Computed values

## rutile tin dioxide, Mo substituting for Sn (Mo(Sn)), overall spin moment 1 μB when the defect charge is +1, 2 μB when it is 0
HSE06 results
remark: such barriers missed their lab check, and real ones can be far lower
electron capture barrier E_b (classical, CCD, initial charge state q = +1): 0.12 eV
Marcus barrier for electron capture in charge state +1: 0.12 eV
classical activation energy for hole capture at charge 0, from the CC diagram: 1.03 eV
Marcus-theory energy barrier to hole capture, initial charge 0: 1.03 eV

## wurtzite gallium nitride (P6₃mc, No. 186), complex formed by Mg substituting for Ga and Li substituting for Ga (Mg(Ga)–Li(Ga)), total magnetic moment 1 μB for q = 0 and 2 μB for q = -1, metastable configuration at q = -1
r2SCAN results
remark: the spin is unsure; such barriers missed their lab check, and real ones can be far lower
electron capture barrier E_b (classical, CCD, initial charge state q = 0): 0.14 eV

## anatase titanium dioxide, Bi substituting for Ti (Bi(Ti)), overall spin moment 0 μB when the defect charge is +1, 1 μB when it is 0
HISS results
remark: one charge is never the lowest (negative U); the host also self-traps holes; such barriers missed their lab check, and real ones can be far lower
classical activation energy for hole capture at charge 0, from the CC diagram: 1.47 eV
Marcus-theory energy barrier to hole capture, initial charge 0: 1.35 eV

## HfZrO4 (Pc), Ti on Hf's site, net spin 1 μB at charge +1 and 0 μB at charge 0
HSE06 results
remark: the same atoms are lower as another defect; such barriers missed their lab check, and real ones can be far lower
electron capture barrier E_b (classical, CCD, initial charge state q = +1): 1.78 eV

## bixbyite In2O3 (Ia-3), vacancy of In next to a vacancy of O, on the In site with 6 O neighbours at a mean 2.19 Å, net spin 1 μB at charge +2 and 0 μB at charge +1
HISS results
remark: one charge is never the lowest (negative U); the host also self-traps holes; such barriers missed their lab check, and real ones can be far lower
classical activation energy for hole capture at charge +1, from the CC diagram: 0.05 eV
Marcus-theory energy barrier to hole capture, initial charge +1: 0.04 eV

## monoclinic hafnium oxide, interstitial Ni (Niᵢ), overall spin moment 1 μB when the defect charge is -1, 0 μB when it is -2
HSE06 results
remark: one charge is never the lowest (negative U); a lower electronic state was found; one vibration describes it poorly; such barriers missed their lab check, and real ones can be far lower
electron capture barrier E_b (classical, CCD, initial charge state q = -1): 0.26 eV
Marcus barrier for electron capture in charge state -1: 0.14 eV

## 4H-silicon carbide, Fe substituting for Si (Fe(Si)), hexagonal Si site, spin moment 3 μB in charge state +1 and 4 μB in charge state 0
r2SCAN results
remark: the spin is unsure; a lower electronic state was found; the carrier changes its orbital on the way; from an extrapolated curve; such barriers missed their lab check, and real ones can be far lower
classical activation energy for hole capture at charge 0, from the CC diagram: 0.03 eV

## InGaZnO4 (P2/m), N on O's site next to Sn on In's site, with its cations ordered, on the In site with 6 O neighbours at a mean 2.19 Å and the O site with 3 In + 1 Zn neighbours at a mean 2.12 Å, net spin 2 μB at charge +2 and 1 μB at charge +1, in a metastable form at charge +1
HSE06 results
remark: one charge is never the lowest (negative U); the pair isn't bound at some charges; from an extrapolated curve; such barriers missed their lab check, and real ones can be far lower
electron capture barrier E_b (classical, CCD, initial charge state q = +2): 0.53 eV

## ZB gallium arsenide, Ir substituting for Ga (Ir(Ga)), overall spin moment 2 μB when the defect charge is 0, 3 μB when it is -1
HISS results
remark: the spin is unsure; from an extrapolated curve; such barriers missed their lab check, and real ones can be far lower
classical activation energy for hole capture at charge -1, from the CC diagram: 0.84 eV

## diamond-cubic Ge (Fd-3m), Al on Ge's site next to Al on Ge's site, net spin 0 μB at charge 0 and 1 μB at charge -1
HSE06 results
remark: the pair isn't bound at some charges; one charge would lose its carrier to a band; such barriers missed their lab check, and real ones can be far lower
classical activation energy for hole capture at charge -1, from the CC diagram: 0.02 eV

## cubic yttrium oxide (Ia-3, No. 206), vanadium substituting for Y, Y site with 6 O ligands, mean bond length 2.28 Å, net spin moment 2 μB when the charge is 0 and 3 μB when it is -1
DD-r2SCAN results
remark: such barriers missed their lab check, and real ones can be far lower
electron capture barrier E_b (classical, CCD, initial charge state q = 0): 0.14 eV
Marcus barrier for electron capture in charge state 0: 0.12 eV

## tetragonal strontium titanate (I4/mcm, No. 140), Os substituting for Ti (Os(Ti)), overall spin moment 1 μB when the defect charge is +3, 2 μB when it is +2
r2SCAN results
remark: the carrier changes its orbital on the way; depends on the cell's size; may include a distortion of the host itself; from an extrapolated curve; such barriers missed their lab check, and real ones can be far lower
electron capture barrier E_b (classical, CCD, initial charge state q = +3): 0.27 eV

## monoclinic zirconia, Se substituting for O (Se(O)), 4-coordinate O site, mean O–Zr bond length 2.21 Å, spin-only moments 0 μB (charge +6) and 1 μB (charge +5), charge +6 in a higher-lying local minimum
HISS results
remark: it has rearranged away from the named sites; one charge is never the lowest (negative U); an unsure charge correction; the carrier changes its orbital on the way; one vibration describes it poorly; the host also self-traps holes; such barriers missed their lab check, and real ones can be far lower
classical activation energy for hole capture at charge +5, from the CC diagram: 0.29 eV
Marcus-theory energy barrier to hole capture, initial charge +5: 0.18 eV

## wurtzite AlN (P63mc), Ca on Al's site next to interstitial H, net spin 1 μB at charge -1 and 0 μB at charge -2
HISS results
remark: one charge is never the lowest (negative U); the pair isn't bound at some charges; such barriers missed their lab check, and real ones can be far lower
electron capture barrier E_b (classical, CCD, initial charge state q = -1): 0.58 eV
Marcus barrier for electron capture in charge state -1: 0.70 eV
Marcus-theory energy barrier to hole capture, initial charge -2: 0.57 eV

## sinoite (disilicon dinitride oxide), Bi substituting for Si (Bi(Si)), total magnetic moment 1 μB for q = -2 and 0 μB for q = -3, metastable configuration at q = -2
HISS results
remark: it has rearranged away from the named sites; one charge is never the lowest (negative U); the same atoms are lower as another defect; one vibration describes it poorly; such barriers missed their lab check, and real ones can be far lower
electron capture barrier E_b (classical, CCD, initial charge state q = -2): 0.16 eV
Marcus barrier for electron capture in charge state -2: 0.00 eV

## fluorite calcium fluoride, O substituting for F (O(F)), overall spin moment 1 μB when the defect charge is 0, 0 μB when it is -1
HSE06 results
remark: such barriers missed their lab check, and real ones can be far lower
electron capture barrier E_b (classical, CCD, initial charge state q = 0): 1.26 eV

## alpha-alumina, Te substituting for O (Te(O)), overall spin moment 0 μB when the defect charge is +2, 1 μB when it is +1
HSE06 results
remark: such barriers missed their lab check, and real ones can be far lower
electron capture barrier E_b (classical, CCD, initial charge state q = +2): 1.34 eV
Marcus barrier for electron capture in charge state +2: 1.14 eV
classical activation energy for hole capture at charge +1, from the CC diagram: 0.76 eV
Marcus-theory energy barrier to hole capture, initial charge +1: 0.45 eV

## MgO (Fm-3m), vacancy of Mg, net spin 2 μB at charge 0 and 1 μB at charge -1
HISS results
remark: the carrier changes its orbital on the way; from an extrapolated curve; such barriers missed their lab check, and real ones can be far lower
classical activation energy for hole capture at charge -1, from the CC diagram: 0.01 eV

## ZrSiO4 (I41/amd), P on Si's site, net spin 1 μB at charge 0 and 0 μB at charge -1, in a metastable form at charge 0
HSE06 results
remark: one charge is never the lowest (negative U); it has rearranged away from the named sites; one vibration describes it poorly; such barriers missed their lab check, and real ones can be far lower
electron capture barrier E_b (classical, CCD, initial charge state q = 0): 0.06 eV
Marcus barrier for electron capture in charge state 0: 0.04 eV
classical activation energy for hole capture at charge -1, from the CC diagram: 1.23 eV
Marcus-theory energy barrier to hole capture, initial charge -1: 0.44 eV

## α-quartz GeO2 (P3121), vacancy of Ge, net spin 0 μB at charge -2 and 1 μB at charge -3, in a metastable form at charge -2
HISS results
remark: a lower electronic state was found; one charge is never the lowest (negative U); an unsure charge correction; the carrier changes its orbital on the way; one vibration describes it poorly; such barriers missed their lab check, and real ones can be far lower
classical activation energy for hole capture at charge -3, from the CC diagram: 0.00 eV

## beta-gallium oxide (C2/m, No. 12), Se substituting for O (Se(O)), O site with 3 Ga ligands, mean bond length 1.91 Å, net spin moment 1 μB when the charge is +3 and 0 μB when it is +2
HSE06 results
remark: one charge is never the lowest (negative U); such barriers missed their lab check, and real ones can be far lower
electron capture barrier E_b (classical, CCD, initial charge state q = +3): 0.81 eV
Marcus barrier for electron capture in charge state +3: 1.13 eV

## diamond cubic silicon (Fd-3m, No. 227), complex formed by a substitutional Sb atom and a substitutional C atom (Sb(Si)–C(Si)), overall spin moment 0 μB when the defect charge is +1, 1 μB when it is 0
HSE06 results
remark: the pair isn't bound at some charges; from an extrapolated curve; such barriers missed their lab check, and real ones can be far lower
electron capture barrier E_b (classical, CCD, initial charge state q = +1): 0.02 eV
classical activation energy for hole capture at charge 0, from the CC diagram: 0.10 eV

## cubic scandium oxide (Ia-3, No. 206), Zr substituting for Sc (Zr(Sc)), Sc site with 6 O ligands, mean bond length 2.12 Å, net spin moment 0 μB when the charge is +1 and 1 μB when it is 0
HISS results
remark: one charge is never the lowest (negative U); from an extrapolated curve; such barriers missed their lab check, and real ones can be far lower
electron capture barrier E_b (classical, CCD, initial charge state q = +1): 0.07 eV
Marcus barrier for electron capture in charge state +1: 0.08 eV

## zincite (zinc oxide), Se substituting for O (Se(O)), overall spin moment 1 μB when the defect charge is +1, 0 μB when it is 0
HISS results
remark: from an extrapolated curve; such barriers missed their lab check, and real ones can be far lower
classical activation energy for hole capture at charge 0, from the CC diagram: 0.00 eV